First-principles data

Formula  Space group  Theory  Electron effective mass m_e* at 14° to [01−1] [mₑ]  Electron eff. mass (25° off the (100) normal) [mₑ]
C10H10Br2N2O3  P-1, triclinic  r2SCAN+rVV10  1.9  7.7